Relaxed structures from a DFT study of interstitial Mo in Al8SbAs7 (F-43m)

They can include metastable forms and reference structures, such as a clean host or a free molecule. Learned potentials proposed many of the starting structures, and made any amorphous part.

A periodic cell (Al32As28MoSb4), relaxed in DD-RSH-CAM:
65
Lattice="0 11.485 0 -11.485 0 0 0 0 11.485" pbc="T T T"
As -5.74 0 0.01
As -11.481 5.741 0.01
Al -4.303 1.451 1.422
Al -7.262 4.22 1.449
Al -1.447 4.307 1.43
Al -10.031 7.178 1.422
Al -7.174 10.034 1.43
Al -10.002 1.479 1.5
Al -4.226 7.256 1.461
Al -1.489 9.993 1.499
As -2.875 0.008 2.865
As -5.717 2.893 2.861
As -0.003 2.877 2.868
As -2.885 5.726 2.877
As -8.588 5.764 2.862
Mo -5.729 5.752 2.893
As -11.473 8.606 2.865
As -5.755 8.597 2.877
As -8.605 11.479 2.868
Al -7.233 1.516 4.233
Al -9.966 4.248 4.234
Al -1.51 7.24 4.24
Al -4.242 9.972 4.24
Al -1.425 1.424 4.301
Al -10.058 10.056 4.3
Al -4.264 4.267 4.382
Al -7.215 7.218 4.382
As -11.479 0.002 5.738
Sb -5.742 -0.001 5.714
As -8.608 2.873 5.743
Sb -11.482 5.739 5.714
As -2.859 8.622 5.747
As -2.845 2.838 5.769
As -5.729 5.753 5.755
As -8.644 8.636 5.769
Al -10.048 1.433 7.168
Al -4.264 1.472 7.242
Al -7.171 4.31 7.162
Al -1.479 4.258 7.236
Al -10.009 7.218 7.242
Al -4.298 7.183 7.164
Al -7.223 10.003 7.236
Al -1.426 10.056 7.174
As -8.607 0.012 8.608
As -11.469 2.874 8.608
As -5.748 2.872 8.612
As -8.61 5.734 8.612
As -2.868 5.748 8.609
As -5.733 8.613 8.61
As -0.01 8.61 8.614
As -2.872 11.472 8.614
Al -1.485 1.488 9.979
Al -4.234 4.235 9.991
Al -7.247 7.247 9.991
Al -9.994 9.997 9.979
Al -7.166 1.426 10.056
Al -10.055 4.315 10.056
Al -1.428 7.162 10.056
Al -4.32 10.053 10.056
As -8.633 2.848 11.467
As -2.854 2.865 11.478
Sb -5.743 5.738 11.453
As -8.616 8.627 11.478
As -2.857 8.624 11.467
Sb -0.002 11.479 11.478

A periodic cell (Al32As28MoSb4, charge +4), relaxed in DD-RSH-CAM:
65
Lattice="0 11.485 0 -11.485 0 0 0 0 11.485" pbc="T T T"
Sb -11.474 0.007 0.005
As -5.736 0.001 0.025
As -2.865 2.864 0.011
As -11.48 5.745 0.025
Sb -5.762 5.72 0.05
As -8.617 8.616 0.011
Al -4.278 1.417 1.42
Al -1.411 4.275 1.412
Al -10.064 7.203 1.42
Al -7.206 10.071 1.412
Al -9.994 1.488 1.508
Al -1.479 10.002 1.495
Al -7.452 4.03 1.594
Al -4.043 7.438 1.604
Mo -5.749 5.733 2.599
As -8.602 0.003 2.876
As -2.869 0.002 2.866
As -11.479 2.88 2.876
As -5.687 2.919 2.893
As -2.916 5.667 2.901
As -8.563 5.794 2.893
As -11.479 8.613 2.866
As -5.815 8.565 2.901
Al -1.502 7.262 4.247
Al -4.22 9.979 4.247
Al -1.403 1.405 4.304
Al -7.259 1.508 4.269
Al -9.974 4.222 4.269
Al -10.076 10.079 4.304
Al -4.223 4.228 4.447
Al -7.253 7.259 4.447
As -5.737 5.745 5.697
Sb -0.003 5.749 5.716
As -2.859 8.622 5.742
Sb -5.732 11.478 5.716
As -11.479 0.002 5.751
As -2.813 2.803 5.795
As -8.625 2.857 5.763
As -8.679 8.668 5.795
Al -7.19 4.291 7.141
Al -4.287 7.194 7.137
Al -10.061 1.42 7.184
Al -4.249 1.458 7.247
Al -1.464 4.246 7.241
Al -10.023 7.233 7.247
Al -7.235 10.018 7.241
Al -1.423 10.058 7.162
As -8.602 0.019 8.618
As -11.463 2.879 8.618
As -5.76 2.879 8.603
As -8.603 5.721 8.603
As -2.865 5.778 8.595
As -5.703 8.616 8.595
As -0.019 8.616 8.616
As -2.866 11.462 8.616
Al -1.481 1.485 9.941
Al -4.157 4.178 9.887
Al -7.304 7.324 9.888
Al -9.996 10 9.94
Al -7.143 1.4 10.043
Al -10.082 4.338 10.043
Al -1.398 7.155 10.048
Al -4.327 10.083 10.048
As -8.643 2.838 11.399
As -2.838 8.643 11.414

A periodic cell (Al32As28MoSb4, charge +4, net moment 2 μB), relaxed in DD-RSH-CAM:
65
Lattice="0 11.485 0 -11.485 0 0 0 0 11.485" pbc="T T T"
Sb -11.479 0.003 0.004
As -5.738 0 0.018
As -2.838 2.841 0.011
As -11.481 5.743 0.018
Sb -5.75 5.731 0.004
As -8.64 8.643 0.011
Al -4.285 1.427 1.41
Al -7.36 4.122 1.383
Al -1.424 4.285 1.409
Al -10.054 7.197 1.41
Al -4.115 7.366 1.366
Al -7.196 10.057 1.409
Al -10.005 1.476 1.52
Al -1.471 10.01 1.517
As -2.879 0.009 2.87
As -5.716 2.938 2.878
As -0.005 2.885 2.881
As -2.94 5.713 2.882
As -8.543 5.765 2.878
Mo -5.73 5.751 2.862
As -5.769 8.542 2.882
As -11.472 8.602 2.87
As -8.596 11.476 2.881
Al -1.513 7.263 4.244
Al -4.219 9.968 4.244
Al -1.398 1.394 4.299
Al -7.264 1.522 4.255
Al -9.959 4.218 4.255
Al -10.087 10.083 4.299
Al -4.183 4.179 4.485
Al -7.302 7.298 4.485
As -5.739 5.743 5.71
Sb -0.003 5.743 5.705
Sb -5.739 11.478 5.705
As -11.48 0.001 5.753
As -2.783 2.78 5.82
As -8.616 2.865 5.772
As -2.864 8.617 5.751
As -8.701 8.698 5.82
Al -10.059 1.423 7.174
Al -7.195 4.287 7.177
Al -4.282 7.199 7.172
Al -1.427 10.055 7.156
Al -4.27 1.462 7.251
Al -1.46 4.263 7.254
Al -10.02 7.211 7.251
Al -7.218 10.021 7.254
As -8.606 0.023 8.607
As -11.458 2.875 8.607
As -5.748 2.876 8.621
As -8.605 5.733 8.621
As -2.87 5.754 8.613
As -5.728 8.611 8.613
As -0.02 8.615 8.604
As -2.867 11.461 8.604
Al -1.488 1.494 9.917
Al -9.987 9.993 9.917
Al -7.159 1.405 10.043
Al -4.191 4.201 9.961
Al -10.077 4.322 10.043
Al -1.401 7.158 10.037
Al -7.281 7.29 9.961
Al -4.324 10.08 10.037
As -8.685 2.796 11.416
As -2.785 8.696 11.401

A periodic cell (Al32As28MoSb4, charge +1, net moment 1 μB), relaxed in HSE06:
65
Lattice="0 11.485 0 -11.485 0 0 0 0 11.485" pbc="T T T"
As -2.844 2.848 -0.001
As -11.469 5.726 0.012
Sb -5.74 5.714 0.031
As -8.603 8.606 0.002
As -5.726 11.469 0.013
Al -4.281 1.425 1.421
Al -7.321 4.13 1.443
Al -1.422 4.278 1.424
Al -10.028 7.17 1.421
Al -7.174 10.031 1.423
Al -9.993 1.459 1.489
Al -4.142 7.312 1.451
Al -1.464 9.989 1.489
As -11.467 2.858 2.867
As -5.724 2.884 2.856
As -8.566 5.728 2.855
Mo -5.719 5.731 2.887
As -2.874 5.723 2.86
As -11.468 8.591 2.864
As -5.73 8.577 2.86
As -8.595 11.47 2.868
As -2.862 11.469 2.864
Al -7.233 1.494 4.25
Al -9.955 4.218 4.247
Al -1.405 1.4 4.292
Al -1.492 7.234 4.253
Al -10.052 10.047 4.293
Al -4.218 9.957 4.251
Al -4.241 4.247 4.393
Al -7.205 7.211 4.394
Sb -11.466 5.724 5.715
As -11.468 11.47 5.735
Sb -5.727 11.468 5.715
As -8.605 2.847 5.758
As -2.826 2.816 5.757
As -5.722 5.732 5.769
As -8.635 8.626 5.758
As -2.846 8.606 5.758
Al -10.046 1.407 7.178
Al -4.25 1.466 7.238
Al -1.472 4.244 7.231
Al -7.172 4.278 7.177
Al -9.988 7.204 7.239
Al -4.276 7.174 7.178
Al -7.21 9.981 7.233
Al -1.408 10.045 7.177
As -11.469 2.86 8.601
As -5.732 2.862 8.621
As -8.589 5.72 8.618
As -2.86 5.729 8.62
As -11.472 8.596 8.606
As -5.723 8.591 8.616
As -8.594 11.47 8.602
As -2.858 11.467 8.604
Al -7.147 1.392 10.037
Al -1.475 1.475 9.977
Al -4.223 4.221 10.011
Al -10.06 4.306 10.035
Al -1.397 7.145 10.038
Al -7.232 7.23 10.009
Al -9.975 9.975 9.978
Al -4.309 10.056 10.037
As -8.644 2.809 11.417
As -2.816 8.638 11.423
Sb -11.469 11.467 11.462

A periodic cell (Al32As28MoSb4, charge +1, net moment 1 μB), relaxed in DD-RSH-CAM:
65
Lattice="0 11.485 0 -11.485 0 0 0 0 11.485" pbc="T T T"
As -2.844 2.848 0
As -11.469 5.725 0.013
Sb -5.739 5.714 0.03
As -8.603 8.606 0.002
As -5.726 11.469 0.013
Al -4.282 1.426 1.422
Al -7.321 4.13 1.441
Al -1.423 4.279 1.425
Al -10.027 7.17 1.423
Al -4.141 7.312 1.449
Al -7.174 10.031 1.424
Al -9.993 1.459 1.49
Al -1.464 9.989 1.489
As -11.467 2.858 2.868
As -5.723 2.886 2.856
As -8.565 5.729 2.855
Mo -5.719 5.731 2.889
As -2.876 5.723 2.861
As -11.468 8.591 2.865
As -5.731 8.575 2.86
As -8.594 11.47 2.868
As -2.862 11.47 2.865
Al -7.232 1.496 4.249
Al -9.954 4.218 4.247
Al -4.218 9.956 4.25
Al -1.405 1.4 4.293
Al -1.494 7.233 4.252
Al -10.052 10.047 4.293
Al -4.241 4.247 4.393
Al -7.205 7.21 4.394
Sb -11.466 5.724 5.714
As -11.468 11.47 5.736
Sb -5.726 11.468 5.714
As -8.604 2.848 5.758
As -2.826 2.816 5.757
As -5.722 5.732 5.769
As -8.635 8.626 5.758
As -2.846 8.606 5.758
Al -10.046 1.407 7.178
Al -4.25 1.466 7.238
Al -1.473 4.244 7.232
Al -7.172 4.278 7.177
Al -9.988 7.205 7.239
Al -4.276 7.174 7.179
Al -7.21 9.981 7.233
Al -1.408 10.044 7.177
As -11.469 2.86 8.601
As -5.732 2.862 8.621
As -8.589 5.72 8.618
As -2.86 5.729 8.619
As -11.472 8.596 8.606
As -5.722 8.591 8.616
As -8.594 11.47 8.602
As -2.858 11.467 8.604
Al -7.147 1.391 10.037
Al -1.476 1.476 9.977
Al -4.223 4.221 10.01
Al -10.061 4.306 10.036
Al -1.396 7.145 10.039
Al -7.232 7.23 10.008
Al -9.974 9.974 9.978
Al -4.309 10.057 10.037
As -8.645 2.808 11.416
As -2.814 8.639 11.422
Sb -11.469 11.467 11.461
